First-principles data

| compound | system | functional | remark | result |
|---|---|---|---|---|
| dissociation of adsorbed CH2OH into adsorbed HCHO and H on the Al/Rh-terminated RhAl(110) surface | - | r²SCAN+rVV10//rev-vdW-DF2 | the same calculation in rev-vdW-DF2 missed its lab check | forward activation barrier from the adsorbed reactant 0.53 eV |
| vitreous HfSiO4 | reaction Hf-O + H2 → Hf-H + H-O of one molecule with one Hf-O bond, reactant complex, one representative bond of original length 2.06 Å between the attacked Hf (bound to 6 O) and the leaving O (bound to 3 Hf, at 111° and 115° to the bond) | r²SCAN+rVV10 | a learned potential made the glass | Hf···O separation of the attacked centre and the leaving atom 2.05 Å; d(Hf–H) between the attacked atom and the attacking atom from the molecule 3.22 Å; d(H_attacking–H_transferred) 0.75 Å; distance of the transferred hydrogen atom from the leaving oxygen atom 2.43 Å |
| α-Al2O3(0001) (hydroxylated, bridging OH: 15.3 nm⁻²) | band of the antisymmetric deformation of SiH3 bonded to O (2 modes per cell) at the reacting site after the step O-H* + SiH3(NSi2H6) → O-SiH3* + disilazane, lateral cell size 1.4 nm² | r²SCAN+rVV10 | such values missed their lab check in r2SCAN+rVV10; the product may have lower forms | mean harmonic wavenumber weighted by IR intensity 957 cm-1; harmonic wavenumber after deuteration (H → D) 694 cm-1 |
| the reaction CH2CHC(C)O* → CHCHC(C)O* + H* on Ru(10-15) | - | optB88-vdW//rev-vdW-DF2 | the same calculation in rev-vdW-DF2 missed its lab check | forward activation barrier from the adsorbed reactant 1.00 eV |
| hydroxylated m-ZrO2(-111) with 4.5 × 10¹⁴ bridging OH/cm² | reaction O-H* + Hf(NMe2)4 → O-Hf(NMe2)3* + HNMe2 (Hf(NMe2)4 = tetrakis(dimethylamido)hafnium) at a full inhibitor layer of butylphosphonic acid (bound by BuPO3H2 + OH* → PC4H10O3* + H2O; 4.5 per nm²), less one molecule per cell,, lateral cell area: 1.33 nm² | rev-vdW-DF2//r²SCAN+rVV10 | not checked against measurements; the reference layer relaxed to a lower form; the separated products may be too high | reaction energy from the separated reactants to the separated products 1.09 eV |
| free-standing (0001) film of 8 cation layers cut from layered hexagonal (P63/mmc) GaN | clean slab, indexed to a 3.3 × 3.3 × 4.7 Å bulk cell | r²SCAN+rVV10 | not checked against measurements | average Bader charge on the cations of cation plane 1, counting inwards from the surface (mean of the two sides) 1.62 e; average Bader charge on the cations of cation plane 2, counting inwards from the surface (mean of the two sides) 1.67 e; average Bader charge on the cations of cation plane 3, counting inwards from the surface (mean of the two sides) 1.67 e; average Bader charge on the cations of cation plane 4, counting inwards from the surface (mean of the two sides) 1.67 e |
| bare W(110) | reaction HfCp(NMe2)3 → Hf(C5H5)(NMe2)2* + NMe2* (HfCp(NMe2)3 = (cyclopentadienyl)tris(dimethylamido)hafnium) at a full inhibitor layer of N,N-dimethylaniline (bound by PhNMe2 → C8H10N* + ½ H2; 2.0 per nm²), 1.48 nm² cell | rev-vdW-DF2//r²SCAN+rVV10 | not checked against measurements; from a constrained structure, not a true saddle | saddle-point energy relative to the isolated reactants 5.84 eV; activation barrier from the adsorbed state 6.66 eV; ΔE_TS = E_TS(with inhibitor) − E_TS(without inhibitor), best site on each surface 8.22 eV |
| vanadium substituting for Mo next to a vacancy of Se in an isolated, free-standing 2H-MoSe2 monolayer | - | rev-vdW-DF2 | - | lowest-energy charge state for a mid-gap Fermi level -1 e |
| a free-standing (101) film of 2 cation layers cut from polar orthorhombic (Pmn21) HfO2 | indexed on a 3.4 × 5.1 × 3.8 Å cell, bare, faces named by its polarization as cut | r²SCAN+rVV10 | this method missed its lab check; the film left that phase as it relaxed, and what it became depends on the search | bulk-referenced out-of-plane strain between cation planes 1 and 2 (labeled from the face with positive bound polarization charge) 8.3 % |
| the aqueous oxidation of the Ge-H bond of Ge(GeH3)2F-H (a cluster model of germanium) by HO2⁻ | 3 further explicit waters, etchant at 1 mol/L, multistep oxidation | ωB97M-V/SMD//B3LYP-D4 | this method missed its lab check; the change with temperature is unreliable; probably too high, as this functional overestimates saddles with a long O-O bond; ωB97M-V's barriers for Ge and SiGe are far above those from measured etch rates | ΔG‡ at 80 °C (maximum rise in G from the reactants or any prior minimum) 121.6 kJ/mol; log10 of the Eyring rate constant per bond (s⁻¹) at 80 °C and 1 M etchant -5.1 |
| hydroxylated α-cristobalite SiO2(101) (single silanols, 4.9 OH/nm²) | C atom (in C9H17HfN2O3; bonded to H, 2 C and Hf; one of 5 alike) of the adsorbed product of the step O-Hf(C5H5)(NMe2)2* + O3 → O-Hf(C5H5)(NMe2)(NMeCH2-OOOH)* (earlier: HfCp(NMe2)3 binds at O-H and loses NMe2 as HNMe2), at a coverage of 0.61/nm² | r²SCAN ΔSCF on r²SCAN+rVV10 geometries | not checked against measurements; the product may have lower forms | C 1s core-level shift (CLS) referenced to the C atom with H, 2 C and Hf neighbors in an isolated HfCp(NMe2)3 molecule 0.34 eV; initial-state part of the C 1s shift (relative to C bonded to H, 2 C and Hf in gaseous HfCp(NMe2)3) 0.85 eV; final-state (screening) part of the C 1s shift (relative to C bonded to H, 2 C and Hf in gaseous HfCp(NMe2)3) -0.51 eV |
| cubic SiC (3C, F-43m) with 3.7% of the silicon atoms replaced by antimony (1.8×10²¹ cm⁻³) | periodic charge-neutral doping, pristine r2SCAN lattice constants, SOC not included | LAK on r²SCAN geometries | not checked against measurements | doping-induced valence band edge shift (aligned at the host cores) -0.067 eV; VBM spectral weight 99 %; Sb character of the VBM 2.0 %; energy shift of the bottom of the conduction band on doping, with the cores of the host atoms lined up -0.152 eV; conduction-band-edge spectral weight after doping 99 %; fraction of the conduction band edge state on antimony 9.5 % |
| gas-phase reaction Ru(Me-amd)2(CO)2 + NH3 → Ru(NH2)(Me-amd)(CO)2 + HMe-amd | Me-amd: N,N'-dimethylacetamidinato | CCSD(T)//PBE0-D3(BJ) | not checked against measurements | heat of reaction at 298 K (ΔH, negative if exothermic) 128.5 kJ/mol |
| the third transition state in the aqueous cleavage of the Si-N bond of Si(NHSiH3)2(OH)-NHSiH3 (a cluster model of silicon nitride) by water (helped by H2SO4) | 3 further explicit waters, etchant at 1 mol/L, its parts already together, associative path; at this point: 2 H transfers | B3LYP-D4/C-PCM | - | Si(central)–N(leaving) bond length 1.872 Å; imaginary frequency (absolute value) 438 cm-1 |
| perovskite phase of LaAlO3 | P-1 phase, (001) film, biaxial strain of 0%, a ≤ b in pseudocubic notation | DFT-PBEsol | the same calculation in PBEsol on the r2SCAN+rVV10 structure missed its lab check; its symmetry isn't settled | high-frequency dielectric constant along a 4.73; relative permittivity at optical frequencies for E ∥ b 4.79; c-axis electronic dielectric constant 4.80 |
| monoclinic Ga2O3 | Au_Ga defect, 1×10²⁰ cm⁻³ defects of charge +2 on octahedral gallium sites, free-carrier scattering omitted, a axis longest and b shortest | r²SCAN + T-matrix and Boltzmann transport | this method missed its lab check on dopants that give free carriers; the defect's scattering is probably a little low | lattice contribution to the thermal conductivity parallel to a at 300 K 12.2 W/(m·K); phonon thermal conductivity in the b direction at 300 K 19.1 W/(m·K); lattice thermal conductivity perpendicular to the ab plane at 300 K 15.7 W/(m·K) |
| amorphous-like RuO2 layer on Ru(0001) with 3.8 surface OH per nm² (modelling Ru's native oxide) | reaction O-H* + SiMe3(NMe2) → O-SiMe3* + HNMe2 (SiMe3(NMe2) = (dimethylamino)trimethylsilane), lateral cell area: 1.57 nm² | r²SCAN+rVV10 | this method missed its lab check on barriers; a structure isn't fully relaxed; its electronic state is in doubt; one patch of a glass that a learned potential made; other bonds change too | saddle-point energy relative to the isolated reactants -0.66 eV |
| gas-phase dissociative electron attachment e⁻ + LaMe2(OH) → LaMe(OH)⁻ + CH3 | - | CCSD(T)//ωB97X-D3(BJ) | not checked against measurements | reaction threshold energy from thermochemistry at 0 K 1.70 eV |
| gaseous SnMe3(NCO) | name: (isocyanato)trimethyltin | ωB97M-V//ωB97X-D3(BJ) | - | rms radius of the added electron's orbital at the anion equilibrium geometry 2.2 Å |
| H/Si(100)-(2×1) with H-Si-Si-H dimers | etch step (*Si)2(*SiH)SiH + H(g) → (*Si)(*SiH)SiH2 + *Si (H• breaking the Si-Si back bond; doped with P; P in place of a subsurface Si, two bonds from the site), periodic slab with a lateral area of 1.18 nm² | RPBE//r²SCAN+rVV10 | not checked against measurements; a state is metallic, and so sensitive to the k-mesh; for very heavy doping, and the dopant's effect is uncertain by about 0.1 eV | E(product) − E(separated reactants) -1.77 eV |
| splitting of surface-bound Mo(NH2)I4 into surface-bound Mo(NH)I4 and one hydrogen adatom on the (001) face of beta-Mo2N terminated by molybdenum and nitrogen | - | r²SCAN+rVV10//rev-vdW-DF2 | the same calculation in rev-vdW-DF2 missed its lab check | forward activation barrier from the adsorbed reactant 1.33 eV |
| 3C-SiC | Na_i defect, q = +1, n_def = 1 × 10²⁰ cm⁻³, no scattering by free carriers | PBEsol (partly with r²SCAN force constants) + T-matrix and Boltzmann transport | the same calculation in r2SCAN missed its lab check on dopants that give free carriers; the defect's scattering is probably a little low; may not be converged in the phonon mesh | phonon thermal conductivity at 300 K including only the defect's force-constant perturbation and not its mass 289 W/(m·K) |
| solid Cr(C5H4Me)2 | crystal of discrete molecules packed in P21/c, 4 f.u. in the primitive cell | rev-vdW-DF2 | - | volumetric mass density 1.446 g/cm³; cell edge length parallel to the unique axis 7.541 Å |
| La_Hf defect at the head-to-tail 90° (011) domain wall in Pca21 Hf0.5Zr0.5O2 | a twin that exchanges b and c, by the operation (a,c,b), cations ordered in planes that alternate along a, charge -1, defect at (0, 0, 0) of the non-polar parent's cell, one defect per 75 Å² of wall, wall moving with oxygen staying in its cation tetrahedron | r²SCAN+rVV10 | not checked against measurements; the periodic cell distorts the wall's potential step; the wall slides freely from some places; uncorrected for its images' field, which can attract the wall | overall energy barrier for the domain wall to pass the defect, easier direction 0.299 eV; overall DW propagation barrier across the defect site (harder direction) 0.479 eV |